Calculations on rhombohedral SrPdCuZn in R3m with HSE (remark: without LO-TO splitting) yield a top zone-centre optical mode of 199 1/cm.
With r²SCAN, we obtain for Tl2CdPbS4 in P4/nbm (remark: doubtful: the gap is so narrow that the bands may be inverted) a hole conductivity effective mass (directional harmonic mean) of 0.578 m_0.